First-principles data

According to ωB97M-V//r2SCAN+rVV10, the reaction O-H* + TiCl4 → O-TiCl3* + HCl at a full inhibitor layer of acetic acid (bound by AcOH + OH* → C2H3O2* + H2O; 4.1 per nm²), less one molecule per cell, on a-TiO₂ with an OH site density of 4.1 sites/nm² (lateral cell area: 1.46 nm²) (remark: not checked against measurements; one patch of a glass that a learned potential made) has an energy of the transition state with respect to the separated reactants of -0.37 eV, an energy barrier with respect to the adsorbed state of 0.46 eV, an inhibitor-induced shift in transition-state energy (inhibited minus uninhibited surface, each at its best site) of 0.61 eV, a reaction energy from the separated reactants to the adsorbed products of -0.91 eV and an overall reaction energy, separated reactants to separated products of -0.60 eV.

At the optB88-vdW//r2SCAN+rVV10 level, the reaction [C4H9S]* + HfCl4 → Cl* + [C4H9S]HfCl3 at a full inhibitor layer of butanethiol (bound by BuSH + OH* → C4H9S* + H2O; 5.2 per nm²) on a-InGaZnO₄ with an OH site density of 6.9 sites/nm² (lateral cell area: 1.16 nm²) (remark: not checked against measurements; from a constrained structure, not a true saddle; one patch of a glass that a learned potential made; the slab has a lower form) shows an energy of the transition state with respect to the separated reactants of -0.29 eV and an energy barrier with respect to the adsorbed state of 0.22 eV.

At the optB88-vdW//r2SCAN+rVV10 level, the reaction RuCp2 → C10H9Ru* + H* (by C-H scission; RuCp2 = bis(cyclopentadienyl)ruthenium) at a full inhibitor layer of trimethoxy(propyl)silane (bound by Si(nPr)(OMe)3 → SiC6H15O3* + ½ H2; 1.9 per nm²) on bare Ru(0001) (1.57 nm² cell) (remark: not checked against measurements; the inhibitors move aside, over an unknown barrier) shows an energy of the transition state with respect to the separated reactants of 0.47 eV, an energy barrier with respect to the adsorbed state of 1.33 eV, an inhibitor-induced shift in transition-state energy (inhibited minus uninhibited surface, each at its best site) of 2.03 eV and a reaction energy from the separated reactants to the adsorbed products of -0.13 eV.

At the HSE06-D3(BJ)//r2SCAN+rVV10 level, the reaction [C2H3O2]* + WCl5 → Cl* + [C2H3O2]WCl4* at a full inhibitor layer of acetic acid (bound by AcOH + OH* → C2H3O2* + H2O; 5.4 per nm²), less one molecule per cell, on a-Al₂O₃ with an OH site density of 7.2 sites/nm² (lateral cell area: 1.11 nm²) (remark: not checked against measurements; from a constrained structure, not a true saddle; one patch of a glass that a learned potential made; the reference layer relaxed to a lower form; the slab has a lower form) shows an energy of the transition state with respect to the separated reactants of 0.12 eV and an energy barrier with respect to the adsorbed state of 1.86 eV.